Compound & Space group & Case & Functional & Remark & Formation energy [eV] \\
\hline
hexagonal ordered Ge$_{1.5}$Si$_{1.5}$N$_4$ & P$\bar{6}$ & $\mathrm{N_{Ge}}^{×}$ defect, 28-atom cell, from the pure elements & WC & doubtful: it includes the strain energy of another functional's geometry & 6.09 \\
tetragonal LiKTe & P4/nmm & $\mathrm{V_{Te}}^{×}$ defect, under -1% of biaxial strain in the (001) plane, 24-atom cell, from the pure elements & SevenNet-0 (machine-learned potential) & - & 2.19 \\
Na6HgSb & P-6m2 & neutral Sb-on-Na antisite (site 2 of 2), 24-atom cell, from the pure elements & GGA-PBEsol & - & -0.62 \\
BiSb3Te6 & Cm & neutral Te-on-Sb antisite (site 2 of 3), 30-atom cell, from the pure elements & PBEsol+D3(BJ) & doubtful: it includes the strain energy of another functional's geometry & 0.71 \\
monoclinic titanium trisulfide & P2$_1$/m & $\mathrm{V_{Ti}}^{×}$ defect, 32-atom cell, Ti-rich & rev-vdW-DF2 & doubtful: it includes the strain energy of another functional's geometry & 6.76 \\
ScNbS2Se2 & P3m1 & neutral S-on-Se antisite (next to 3 Sc), 24-atom cell, from the pure elements & PET-OMAD-S (machine-learned potential) & doubtful: it includes the strain energy of another functional's geometry & 0.04 \\
tetragonal ordered Mg$_{0.75}$Cd$_{0.25}$Cu$_2$ & P$\bar{4}$m2 & $\mathrm{V_{Mg}}^{×}$ defect (next to 12 Cu and 4 Mg), 24-atom cell, from the pure elements & LAK & doubtful: it includes the strain energy of another functional's geometry & 1.43 \\
W3GeSi5 & Fmm2 & neutral W vacancy (next to 3 Ge and 7 Si), 27-atom cell, from the pure elements & PET-MAD-S 1.6 (machine-learned potential) & - & 2.72 \\
LiInO2 & P4/nmm & neutral In vacancy, under +1.5% of biaxial strain in the (001) plane (on the ordered crystal's own axes), 32-atom cell, from the pure elements & PBE+D3(BJ) & - & 7.03 \\
Cu4SbAs & P4mm & neutral Cu vacancy (next to 1 As, 4 Cu and 4 Sb), 24-atom cell, from the pure elements & MACE-MPA-0 (machine-learned potential) & - & 0.05 \\
tetragonal HfTiCN & I$\bar{4}$m2 & $\mathrm{V_{N}}^{×}$ defect (next to 4 Hf and 2 Ti), 32-atom cell, from the pure elements & GGA-PBEsol & - & 3.71 \\
trigonal hafnium oxide & P$\bar{3}$m1 & $\mathrm{V_{O}}^{×}$ defect, 27-atom cell, O-rich & GGA-PBE & doubtful: it includes the strain energy of another functional's geometry & 6.90 \\
ZnCdC2O6 & R-3 & neutral C interstitial, 40-atom cell, from the pure elements & PBE+D3 & doubtful: it includes the strain energy of another functional's geometry & 3.91 \\
tetragonal RuWO$_4$ & P$\bar{4}$2$_1$m & $\mathrm{V_{W}}^{×}$ defect, 24-atom cell, from the pure elements & GGA-PBEsol & - & 4.50 \\
fluorite-type PtAl2 & Fm-3m & neutral C interstitial, 24-atom cell, Pt-rich & MACE-MPA-0 (machine-learned potential) & - & 2.80 \\
trigonal GeBi$_4$Te$_7$ & P$\bar{3}$m1 & $\mathrm{Ge_{i}}^{×}$ defect, 36-atom cell, from the pure elements & LDA & doubtful: it includes the strain energy of another functional's geometry & 1.32 \\
WTiIr2O8 & Immm & neutral O vacancy (next to 2 Ir and 1 W), 24-atom cell, from the pure elements & GGA-PBEsol & - & 4.05 \\
tetragonal ordered W$_{0.5}$Mo$_{0.5}$O$_3$ & P4cc & $\mathrm{V_{O}}^{×}$ defect (next to 1 W), 32-atom cell, from the pure elements & PBE+rVV10L & doubtful: it includes the strain energy of another functional's geometry & 2.76 \\
trigonal MoNbAs$_2$ & P$\bar{3}$m1 & $\mathrm{As_{Nb}}^{×}$ defect (site 2 of 2), 32-atom cell, from the pure elements & GGA-PBEsol & - & 3.59 \\
rhombohedral Mg$_2$GeSiO$_6$ & R3 & $\mathrm{V_{O}}^{×}$ defect (site 1 of 2), 40-atom cell, from the pure elements & GGA-PBE & - & 5.73 \\
W3MoSe4Te4 & P3m1 & neutral Se vacancy (site 1 of 4), 36-atom cell, from the pure elements & optB88-vdW & doubtful: it includes the strain energy of another functional's geometry & 3.20 \\
In2AlPAs2 & Cm & neutral In vacancy, 30-atom cell, from the pure elements & GGA-PBEsol & doubtful & 3.47 \\
Mg2ZnO3 & P21/m & neutral Zn vacancy, 24-atom cell, from the pure elements & SevenNet-0 (machine-learned potential) & - & 4.84 \\
tetragonal NbZrBa$_2$O$_6$ & P4/mmm & $\mathrm{Li_{i}}^{×}$ defect, 30-atom cell, from the pure elements & MACE-MPA-0 (machine-learned potential) & - & 1.77 \\
orthorhombic NiPdSi$_2$ & Pmn2$_1$ & $\mathrm{V_{Si}}^{×}$ defect (site 2 of 2), 32-atom cell, from the pure elements & r²SCAN & doubtful: it includes the strain energy of another functional's geometry & 1.25 \\
ZrTi2GeO8 & Pm & neutral Ge-on-Ti antisite (site 2 of 2), 24-atom cell, from the pure elements & r²SCAN & - & 4.80 \\
2H-tungsten diselenide & P6$_3$/mmc & $\mathrm{V_{W}}^{×}$ defect, 24-atom cell, Se-rich & r2SCAN+rVV10 & doubtful: it includes the strain energy of another functional's geometry & 3.18 \\
tetragonal ordered AlP$_{0.5}$As$_{0.5}$ & P$\bar{4}$m2 & $\mathrm{As_{Al}}^{×}$ defect, 32-atom cell, from the pure elements & PET-OMat-S (machine-learned potential) & - & 2.30 \\
orthorhombic Ti$_3$NbO$_8$ & Cmmm & $\mathrm{V_{Ti}}^{×}$ defect (site 2 of 2), 24-atom cell, from the pure elements & SevenNet-l3i5 (machine-learned potential) & - & 8.77 \\
rhombohedral AlGaO$_3$ & R32 & $\mathrm{V_{Ga}}^{×}$ defect, 40-atom cell, from the pure elements & r2SCAN+D4 & doubtful: it includes the strain energy of another functional's geometry & 9.55 \\
Li3Ga2 & R-3m & neutral Ga-on-Li antisite (next to 7 Ga and 7 Li), 35-atom cell, Ga-rich & PET-OMAD-S (machine-learned potential) & - & 0.06 \\
monoclinic Sn$_3$HfO$_8$ & P2/m & $\mathrm{Li_{i}}^{×}$ defect, 24-atom cell, from the pure elements & GGA-PBE & - & -0.98 \\